HSE06 gives Zn3Ge2Te5 (space group P3m1) a calculated smallest valence-to-conduction band separation at the same k-point of 1.61 eV.